First-principles data

At the r²SCAN level, orthorhombic Rh6Ga5Ge (#65) shows an electric field gradient Vzz at Ge of -2.62 ×10²¹ V/m², a ηQ(Ge) of 0.25, a Ge quadrupolar coupling magnitude of 12.4 MHz and a maximum germanium nuclear quadrupole resonance (NQR) frequency of 2.06 MHz.
According to r²SCAN, monoclinic NbAg2Au8 (#12) has a ⟨q_Bader⟩(Nb) of 1.56 e, a ⟨q_Bader⟩(Ag) of 0.24 e and a ⟨q_Bader⟩(Au) of -0.26 e.
At the r²SCAN level, Nb2Co2GaBi (I-42d) shows an energy separation ΔE to the next valence band of 0.00 eV.
According to r²SCAN, monoclinic Ba3RhGa3 (#12) has a density of states at the Fermi level of 0.64 per eV per atom.